With transition-state theory on rev-vdW-DF2//r2SCAN+rVV10, we obtain for the reaction Co(CO)2* + H2 → Co(CO)(H2)* + CO on TiN(111), with a full layer of O in the places of the next N, and H on one O in three, carrying the product of O-H* + CoCp(CO)2 → O-Co(CO)2* + CpH (lateral cell area 0.93 nm², under 10 Pa of gas) (remark: not checked against measurements; includes a rearrangement of the surface; the precursor's own reaction is doubtful) a log10 of the net turnover frequency in s⁻¹ at 150 °C, neglecting competing reactions of -8.2, a log10 of the net turnover frequency in s⁻¹ at 250 °C, neglecting competing reactions of -6.1, a log10 of the net turnover frequency in s⁻¹ at 350 °C, neglecting competing reactions of -4.7 and a log10 of the net turnover frequency in s⁻¹ at 450 °C, neglecting competing reactions of -3.6.
Calculations on the reaction [C6H5S]* + HfCl4 → Cl* + [C6H5S]HfCl3* at a full inhibitor layer of benzenethiol (bound by PhSH → C6H5S* + ½ H2; 2.0 per nm²), less one molecule per cell, on bare W(110) slab (1.48 nm² surface unit cell) with optB88-vdW//r2SCAN+rVV10 (remark: not checked against measurements) yield a reaction energy from the separated reactants to the adsorbed products of -2.12 eV.
With transition-state theory on r2SCAN+rVV10, we obtain for the reaction Ru(tmm)(CO)3 → Ru(tmm)(CO)2* + CO* (Ru(tmm)(CO)3 = tricarbonyl(trimethylenemethane)ruthenium) at a full inhibitor layer of acetone (bound by acetone → C3H5O* + ½ H2; 4.4 per nm²), less one molecule per cell, on bare Ru(0001) slab (lateral cell area 1.57 nm², under 10 Pa of gas) (remark: not checked against measurements; a lower path may exist; from a constrained structure, not a true saddle; the inhibitors move aside, over an unknown barrier; the rate leaves out the wait in a deeper state, so may be far too fast; the top may be a constrained point on the way into the layer; with estimated vibrations) a log10 of the net turnover frequency in s⁻¹ at 150 °C, neglecting competing reactions of -0.4, a log10 of the net turnover frequency in s⁻¹ at 250 °C, neglecting competing reactions of -0.5 and a log10 of the net turnover frequency in s⁻¹ at 350 °C, neglecting competing reactions of -0.5.
Calculations on the reaction MoH2(PhEt)* + H2 → MoH2(H2)* + PhEt on Si(100)-(2×1), with one H on each dimer atom, carrying the product of Mo(PhEt)2 → Mo(PhEt)* + PhEt (with further changes of bonds) (lateral cell area 1.18 nm², under 10 Pa of gas) with transition-state theory on HSE06-D3(BJ)//r2SCAN+rVV10 (remark: not checked against measurements; a lower path may exist; the precursor's own reaction is doubtful; the products lie above the transition state) yield an Arrhenius activation energy E_a with the adsorbed state as initial state, T = 250 °C of 1.78 eV, a lg(k/s⁻¹) for the reaction starting from the adsorbed state, 250 °C of -5.8 and a log10 of the reactive sticking coefficient at 250 °C of -24.1.
Calculations on the reaction Cu(dmap)2 → Cu(dmap)* + dmap* (Cu(dmap)2 = bis(1-dimethylamino-2-propoxo)copper) on bare Cu(111) slab (lateral cell area 1.48 nm², under 10 Pa of gas) with transition-state theory on rev-vdW-DF2//r2SCAN+rVV10 (remark: this method missed its lab check on sticking probabilities; a higher saddle may lie on the way; a lower, reacted state exists) yield an Arrhenius activation energy E_a with the adsorbed state as initial state, T = 250 °C of 0.55 eV, a lg(k/s⁻¹) for the reaction starting from the adsorbed state, 250 °C of 7.6, a log k_b (base 10, backward reaction, s⁻¹) at 250 °C of 5.0 and a log10 of the gross forward rate per site in s⁻¹ at 250 °C, not corrected for the reverse reaction of 4.1.
With optB88-vdW//r2SCAN+rVV10, we obtain for Mo(CO)6 adsorbed on H-covered Co(0001) (1 ML, fcc sites) (0.84 nm² surface unit cell) (remark: not checked against measurements) an adsorption energy of the intact molecule, negative when bound of -0.52 eV.
With transition-state theory on r2SCAN+rVV10, we obtain for the reaction [C5H7O2]* + Zr(NMe2)4 → NMe2* + [C5H7O2]Zr(NMe2)3* (Zr(NMe2)4 = tetrakis(dimethylamido)zirconium) at a full inhibitor layer of acetylacetone (enol) (bound by Hacac + OH* → C5H7O2* + H2O; 3.0 per nm²) on hydroxylated monoclinic ZrO2(-111) facet bearing 4.5 bridging OH groups per square nanometer (lateral cell area 1.33 nm², under 10 Pa of gas) (remark: not checked against measurements; a higher saddle may lie on the way; an unconfirmed saddle; with estimated vibrations) a log10 A (s⁻¹), reaction from the adsorbed state, 250 °C of 6.8 and a lg(k/s⁻¹) for the reaction starting from the adsorbed state, 250 °C of -16.9.
With transition-state theory on r2SCAN+rVV10, we obtain for the reaction N-H* + MoCl5 → N-MoCl4* + HCl at a full inhibitor layer of phenol (bound by phenol → C6H5O* + H*; 1.7 per nm²) on non-crystalline Si3N4 with 4.3 surface NH2 and 4.3 surface NH per square nanometer (lateral cell area 1.16 nm², under 10 Pa of gas) (remark: not checked against measurements; its edge-sharing tetrahedra may be unusually reactive; one patch of a glass that a learned potential made; the slab has a lower form; with estimated vibrations) an Arrhenius activation energy E_a with the adsorbed state as initial state, T = 400 °C of 1.03 eV, a log10 A (s⁻¹), reaction from the adsorbed state, 400 °C of 13.2, a lg(k/s⁻¹) for the reaction starting from the adsorbed state, 400 °C of 5.5, a log k_b (base 10, backward reaction, s⁻¹) at 400 °C of 9.1 and a log10 of the reactive sticking coefficient at 400 °C of -2.0.
Calculations on the reaction Co(CO)2* + H2 → Co(CO)(H2)* + CO (with the co-reactant's H-H bond parted) on amorphous Al2O3 with 7.2 OH per nm² after the reaction O-H* + CoCp(CO)2 → O-Co(CO)2* + CpH (1.11 nm² surface unit cell) with rev-vdW-DF2//r2SCAN+rVV10 (remark: not checked against measurements; one patch of a glass that a learned potential made; the slab has a lower form) yield a ΔE_rxn (separated reactants → separated products) of 1.50 eV.
Calculations on tetrakis(dimethylamido)hafnium adsorbed on a full inhibitor layer of (3-aminopropyl)triethoxysilane (bound by APTES + H* → SiC7H18NO2* + C2H6O; 1.7 per nm²) on a-HfO2 (6.7 OH/nm²) (1.19 nm² surface unit cell) with r2SCAN+rVV10 (remark: one patch of a glass that a learned potential made) yield a nearest molecule-to-inhibitor H-H distance of 2.12 Å, a Hf height of the precursor above the pristine layer's top heavy atom of 0.1 Å and a Bader charge of the adsorbate of 0.01 e.
Calculations on MoCl5 adsorbed on a full inhibitor layer of (dimethylamino)dimethyl(3,3,3-trifluoropropyl)silane (bound by SiMe2(C2H4CF3)(NMe2) → SiC7H15NF3* + ½ H2; 2.0 per nm²), less one molecule per cell, on bare Mo(110) slab (1.54 nm² surface unit cell) with transition-state theory on r2SCAN+rVV10 (remark: not checked against measurements; with estimated vibrations) yield an Arrhenius desorption activation energy of the intact molecule at 400 °C of 6.74 eV, a log10 of the frequency factor for molecular desorption in s⁻¹ at 400 °C of 18.1, a base-10 logarithm of the rate constant for desorption of the intact molecule in s⁻¹ at 250 °C of -46.9, a base-10 logarithm of the rate constant for desorption of the intact molecule in s⁻¹ at 400 °C of -32.4 and a base-10 logarithm of the rate constant for desorption of the intact molecule in s⁻¹ at 550 °C of -23.2.
With r2SCAN+rVV10, we obtain for MoCl5 adsorbed on a full inhibitor layer of butylphosphonic acid (bound by BuPO3H2 → PC4H10O3* + ½ H2; 5.2 per nm²), less one molecule per cell, on bare c-TaN(100) (distorted) (1.54 nm² surface unit cell) (remark: the adsorbed precursor is ionized, so this holds only at about one per cell; the ideal slab's distortion is peculiar to this cell; the reference layer relaxed to a lower form) a minimum Cl(molecule)–H(inhibitor) distance of 2.67 Å, a Mo height of the precursor above the pristine layer's top heavy atom of -0.1 Å and a Bader charge of the adsorbate of -0.88 e.
With HSE06-D3(BJ)//r2SCAN+rVV10, we obtain for the reaction C2H5O* + H2O → EtOH + OH* at a full inhibitor layer of ethanol (bound by EtOH + OH* → C2H5O* + H2O; 4.7 per nm²) on a-Ta2O5 (4.7 OH/nm²) (1.27 nm² surface unit cell) (remark: r2SCAN+rVV10 missed its lab check on layers' densities and losses; one patch of a glass that a learned potential made; the slab has a lower form) a transition-state energy relative to the adsorbed state of 0.66 eV, an E_TS − E(separated reactants) of 0.12 eV, a reaction energy from the separated reactants to the adsorbed products of -0.20 eV, a ΔE_rxn (separated reactants → separated products) of 0.38 eV and a desorption energy E_des of the gas-phase product of 0.58 eV.
With transition-state theory on HSE06-D3(BJ)//r2SCAN+rVV10, we obtain for the reaction Mo(CO)6 → Mo(CO)5* + CO on α-cristobalite SiO2(101) with 4.9 Q³ silanols per nm² (lateral cell area 1.63 nm², under 10 Pa of gas) (remark: not checked against measurements) an Arrhenius activation energy of the gaseous product's desorption step, 250 °C of 0.11 eV and a 250 °C desorption rate constant of the gaseous product, as log10(k/s⁻¹) of 12.7.
With transition-state theory on r2SCAN+rVV10, we obtain for HfCl4 adsorbed on clean RuO2 (110) facet (1.18 nm² surface unit cell) (remark: r2SCAN+rVV10's magnetism here may be an artefact) an Arrhenius desorption activation energy of the intact molecule at 250 °C of 3.19 eV, a log10 of the frequency factor for molecular desorption in s⁻¹ at 250 °C of 17.8, a base-10 logarithm of the rate constant for desorption of the intact molecule in s⁻¹ at 150 °C of -20.2, a base-10 logarithm of the rate constant for desorption of the intact molecule in s⁻¹ at 250 °C of -12.9, a base-10 logarithm of the rate constant for desorption of the intact molecule in s⁻¹ at 350 °C of -8.0 and a base-10 logarithm of the rate constant for desorption of the intact molecule in s⁻¹ at 450 °C of -4.5.